Simulation summary

Q: What does r²SCAN+rVV10 give for the reaction N-H* + Sn(NMe2)4 → N-Sn(NMe2)3* + HNMe2 (first ligand exchange) on β-Si<sub>3</sub>N<sub>4</sub>(0001) terminated with 6.0 NH<sub>2</sub> and 6.0 NH groups per nm² (1.50 nm² cell)?
A: The zero-point correction to the activation barrier (from the adsorbed state) is -0.11 eV, the zero-point correction to the transition-state energy (relative to the separated reactants) is -0.09 eV, the zero-point correction to the adsorption energy before reaction is 0.02 eV and the zero-point correction to the reaction energy (from the separated reactants to the separated products) is 0.05 eV.

Task: estimate the r²SCAN+rVV10 result for the etch step CF4(g) → CF3 (on 1 Si) + F (on 1 Si) (CF4 breaking its C-F bond) on clean p(2×2)-reconstructed Si(100) surface with buckled dimers (1.18 nm² cell).
Answer: zero-point correction to the activation barrier (from the adsorbed state) -0.05 eV, zero-point correction to the transition-state energy (relative to the separated reactants) -0.04 eV, zero-point correction to the adsorption energy before reaction 0.01 eV and zero-point correction to the reaction energy (from the separated reactants to the product) -0.01 eV

Q: What does r²SCAN+rVV10 give for the etch step (*O)2Si(OH)2 + H2O(g) + H2O(g) → (*O)Si(OH)3 + *OH + H2O(g) (H2O breaking the Si-O back bond, with a second H2O as the proton's relay) on α-quartz SiO<sub>2</sub>(0001) surface with 9.7 geminal OH groups per nm² (1.44 nm² cell)?
A: The zero-point correction to the activation barrier (from the adsorbed state) is 0.00 eV, the zero-point correction to the transition-state energy (relative to the separated reactants) is 0.23 eV, the zero-point correction to the co-adsorption energy of both molecules before reaction is 0.23 eV and the zero-point correction to the reaction energy (from the separated reactants to the separated products) is 0.08 eV.

Task: estimate the r²SCAN+rVV10 result for the reaction SiH2Cl2(g) → SiH2Cl* + Cl* (dissociative adsorption; SiH2Cl goes to the Ge atom and Cl to the Si atom) at the two atoms of one dimer (bare Si and bare Ge) on otherwise H-covered Si(001)-2×1 (2.36 nm² cell).
Answer: zero-point correction to the activation barrier (from the adsorbed state) -0.01 eV, zero-point correction to the transition-state energy (relative to the separated reactants) 0.00 eV, zero-point correction to the adsorption energy before reaction 0.01 eV and zero-point correction to the reaction energy (from the separated reactants to the product) 0.02 eV

Q: What does r²SCAN+rVV10 give for the etch step HF(g) → F (on 3 Ru) + H (on 3 Ru) (HF breaking its H-F bond) on clean Ru(0001) slab (1.01 nm² cell)?
A: The zero-point correction to the activation barrier (from the adsorbed state) is -0.16 eV, the zero-point correction to the transition-state energy (relative to the separated reactants) is -0.13 eV, the zero-point correction to the adsorption energy before reaction is 0.03 eV and the zero-point correction to the reaction energy (from the separated reactants to the product) is -0.05 eV.

Q: What does r²SCAN+rVV10 give for the ligand transfer F* + Hacac → acac* + HF, which hands acac to a top Zn atom (originally bonded to 4 F and 1 O) on fluorinated hexagonal wurtzite (P6_3mc) ZnO(10-10) with 11.9 F/nm² (1.34 nm² cell) (remark: the surface is metastable, as it has a lower form)?
A: The zero-point correction to the activation barrier (from the adsorbed state) is -0.07 eV, the zero-point correction to the transition-state energy (relative to the separated reactants) is -0.05 eV, the zero-point correction to the adsorption energy before reaction is 0.02 eV and the zero-point correction to the reaction energy (from the separated reactants to the separated products) is -0.09 eV.

Task: estimate the r²SCAN+rVV10 result for the etch step CHF3(g) → CF2 (near the surface, with no covalent bond to it) + F (on 1 Al) + H (on 1 O) (CHF3 breaking its C-F bond) on bare (0001) surface of α-Al<sub>2</sub>O<sub>3</sub> (1.37 nm² cell).
Answer: zero-point correction to the activation barrier (from the adsorbed state) -0.17 eV, zero-point correction to the transition-state energy (relative to the separated reactants) -0.14 eV, zero-point correction to the adsorption energy before reaction 0.03 eV and zero-point correction to the reaction energy (from the separated reactants to the product) -0.08 eV

Q: What does r²SCAN+rVV10 give for the reaction GeH4(g) → GeH3* + H* (dissociative adsorption) at the two atoms of one dimer (bare Ge and bare Ge) on biaxially strained (−3.0%) clean Ge(001)-(2×1) (2.41 nm² cell)?
A: The zero-point correction to the activation barrier (from the adsorbed state) is -0.05 eV, the zero-point correction to the transition-state energy (relative to the separated reactants) is -0.03 eV, the zero-point correction to the adsorption energy before reaction is 0.02 eV and the zero-point correction to the reaction energy (from the separated reactants to the product) is 0.03 eV.

Q: What does r²SCAN+rVV10 give for the etch step *CoCl + *Cl → CoCl2(g) (the Co is an adatom, and takes Cl from the terrace) on (0001) surface of cobalt carrying 1.2 Cl per nm² on the terrace (0.84 nm² cell)?
A: The zero-point correction to the activation barrier is -0.02 eV.

Q: What does r²SCAN+rVV10 give for the reaction SiHCl(g) + H* → SiH2Cl* (insertion in a surface bond) at a surface Si atom at a step's edge on step-and-terrace 4H-SiC(000-1) surface, H-covered, with a step height of one bilayer (2.62 nm² cell)?
A: The zero-point correction to the activation barrier (from the adsorbed state) is -0.01 eV, the zero-point correction to the transition-state energy (relative to the separated reactants) is 0.03 eV, the zero-point correction to the adsorption energy before reaction is 0.04 eV and the zero-point correction to the reaction energy (from the separated reactants to the product) is 0.09 eV.

Task: estimate the r²SCAN+rVV10 result for the ligand transfer Cl* + H(Me2amd) → Me2amd* + HCl (Me2amd = N,N'-dimethylacetamidinate), which hands Me2amd to a top Cu atom (originally bonded to 4 Cl) on CuCl2(001) (1.67 nm² cell) (remark: a lower magnetic state may exist; its electronic state is in doubt; the saddle may be that of another motion).
Answer: zero-point correction to the activation barrier (from the adsorbed state) -0.14 eV and zero-point correction to the transition-state energy (relative to the separated reactants) -0.16 eV

Task: estimate the r²SCAN+rVV10 result for the reaction N-AlMeCl* + NH2 → N-AlCl(CH2)* + NH3 (hydrogen abstraction by a radical; following N-H* + AlMe2Cl → N-AlMeCl* + CH4; the grafted Al is bonded to one N and one NH2 of the surface) on AlN(10-10) passivated with one NH<sub>2</sub> group per top-layer Al and one H atom per top-layer N (0.93 nm² cell).
Answer: zero-point correction to the activation barrier (from the adsorbed state) -0.05 eV, zero-point correction to the transition-state energy (relative to the separated reactants) -0.01 eV and zero-point correction to the reaction energy (from the separated reactants to the separated products) 0.06 eV

Q: What does r²SCAN+rVV10 give for the etch step (*NH)2(*O)SiF + HF(g) → (*NH)(*O)SiF2 + *NH2 (HF breaking the Si-N back bond) on amorphous Si<sub>2</sub>N<sub>2</sub>O surface bearing 1.7 NH<sub>2</sub> groups, 3.4 OH groups and 3.4 NH groups per square nanometer (at the Si that starts bonded to F at 1.59, O at 1.64, N at 1.69 and N at 1.71 Å, whose 1.71 Å bond breaks, 1.18 nm² cell) (remark: one patch of a glass that a learned potential made; one site of one small amorphous model; the surface is metastable, as it has a lower form)?
A: The zero-point correction to the activation barrier (from the adsorbed state) is -0.01 eV, the zero-point correction to the transition-state energy (relative to the separated reactants) is 0.06 eV and the zero-point correction to the adsorption energy before reaction is 0.08 eV.